Computed values

According to r2SCAN, against HSE06's band edges, a vanadium-on-silicon substitution in Zn₂Si₂SbAs₃ (C2, monoclinic) has an E_A − E_V of 0.40 eV and an ionization energy of the deepest defect level, measured from the nearer band edge of 0.40 eV.